DFT results

rev-vdW-DF2 gives the band of the rock of NH2 bonded to Hf (one mode per cell) at the reacting site after the step N-HfCl(NH2)2* + NH3 → N-Hf(NH2)3* + HCl (earlier: HfCl4 binds at N-H and loses Cl as HCl, then NH3 replaces the grafted group's Cl with NH2, releasing HCl (twice)) on NH2/NH-terminated β-Si3N4(0001) (6.0 NH2 nm⁻², 6.0 NH nm⁻²) (1.5 nm² surface cell) (remark: not checked against measurements; the product may have lower forms; less sure, as it couples to atoms that were held) an infrared intensity (per cell, field normal to the surface) of 14 km/mol.
PBEsol predicts that the band of the rock of CH3 bonded to Si (mixed with the antisymmetric Si-C stretch of CH3 bonded to Si; the 2nd highest in wavenumber of 3 such; 2 modes per cell) at the reacting site before the step O-SiMe3* + Sn(NMe2)4 → O-Sn(NMe2)3* + SiMe3(NMe2) (earlier: SiMe3(NMe2) binds at O-H and loses NMe2 as HNMe2) on alpha-cristobalite SiO2 (101) surface carrying 4.9 × 10¹⁴ single silanols/cm² (1.6 nm² surface cell) (remark: not checked against measurements; rough, from few k-points) has an infrared intensity (per cell, summed over both in-plane directions) of 86 km/mol.
rev-vdW-DF2 gives the band of the C-C stretch of CH bonded to two C and W (mixed with the bend of CH bonded to two C and W; bend of CH bonded to two C and two W; the 3rd highest in wavenumber of 3 such; one mode per cell) at the reacting site after the step aniline → NHPh* + H* (aniline dissociates at a bond to H) on clean (110) surface of tungsten (1.1 nm² surface cell) (remark: not checked against measurements; the product may have lower forms) an infrared intensity (per cell, field normal to the surface) of 1.6 km/mol.
r2SCAN+rVV10 gives the band of the umbrella of CH3 bonded to Sn (3 modes per cell) at the reacting site before the step O-SnMe3* + H2O → O-SnMe2(OH)* + CH4 (earlier: SnMe4 binds at O-H and loses Me as CH4) on amorphous InGaZnO4 surface model (OH coverage = 6.9 nm⁻²) (1.2 nm² surface cell) (remark: not checked against measurements; one small patch, and a learned potential made the glass) an infrared intensity (per cell, field normal to the surface) of 3.4 km/mol.
PBEsol predicts that the band of the Al-C stretch of CH3 bonded to Al (mixed with the rock of CH3 bonded to Al; one mode per cell) at the reacting site before the step Cl* + AlMe2* → AlMe2Cl (earlier: AlMe2Cl monomer dissociates at its bond to Cl) on clean (111) surface of iridium (1.0 nm² surface cell) (remark: not checked against measurements) has an infrared intensity (per cell, field normal to the surface) of 5.3 km/mol.
PBEsol gives the band of the antisymmetric C-H stretch of CH3 bonded to N (2 modes per cell) at the reacting site after the step SiMe3(NMe2) → SiMe3* + NMe2* on bare Mo(110) (1.1 nm² cell) (remark: not checked against measurements; the product may have lower forms) an infrared intensity (per cell, field normal to the surface) of 2.3 km/mol.
r2SCAN+rVV10 gives the band of the skeletal bend at Mo bonded to Cl and three O (mixed with the torsion of OH bonded to Si; 2 modes per cell) at the reacting site after the step O-H* + MoO2Cl2 → O-MoO2Cl* + HCl on Si(111)–OH at 100% coverage of the Si atop sites (1.2 nm² surface cell) (remark: not checked against measurements; an idealized termination; the product may have lower forms) an infrared intensity (per cell, field normal to the surface) of 3.5 km/mol.
r2SCAN+rVV10 gives the band of the rock of CH3 bonded to Si (mixed with the antisymmetric Si-C stretch of CH3 bonded to Si; the 4th highest in wavenumber of 4 such; 2 modes per cell) at the reacting site after the step SiMe3(NMe2) → SiMe3* + NMe2* on clean InP(110) slab (1.5 nm² surface cell) (remark: not checked against measurements; the product may have lower forms) an infrared intensity (per cell, field normal to the surface) of 0.1 km/mol.
PBEsol predicts that the band of the antisymmetric Ga-C stretch of CH2 bonded to C and Ga (one mode per cell) at the reacting site after the step O-H* + GaEt3 → O-GaEt2* + C2H6 on hydroxylated (-111) surface of monoclinic HfO2 with 2.3 terminal OH/nm² and 2.3 bridging OH/nm² (1.3 nm² surface cell) (remark: not checked against measurements; the product may have lower forms) has an infrared intensity (per cell, field normal to the surface) of 2.2 km/mol.
rev-vdW-DF2 predicts that the band of the Hf-Cl stretch of Cl bonded to Ge and Hf (one mode per cell) at the reacting site after the step HfCl4 → HfCl3* + Cl* on p(2×2) buckled-dimer reconstruction of clean Ge(100) (1.3 nm² surface cell) (remark: not checked against measurements; the product may have lower forms) has an infrared intensity (per cell, field normal to the surface) of 0.5 km/mol.
PBEsol predicts that the band of the rock of CH2 bonded to C and Ru (mixed with the skeletal bend at CH bonded to two C, Pt and Ru; Ru-C stretch of CH bonded to two C, Pt and Ru; the lower in wavenumber of 2 such; one mode per cell) at the reacting site after the step Pt(MeCp)Me3 → C9H15Pt* + H* (Pt(MeCp)Me3 dissociates at a C-H bond of the ring's methyl) on clean (0001) surface of ruthenium (1.0 nm² surface cell) (remark: not checked against measurements; the product may have lower forms) has an infrared intensity (per cell, field normal to the surface) of 0.0 km/mol.
PBEsol gives the band of the antisymmetric C-H stretch of CH3 bonded to N (the higher in wavenumber of 2 such; 2 modes per cell) at the reacting site after the step SiMe3(NMe2) → SiMe3* + NMe2* on pristine (010) face of beta-Ga2O3 (1.4 nm² surface cell) (remark: not checked against measurements; the product may have lower forms) an infrared intensity (per cell, field normal to the surface) of 2.1 km/mol.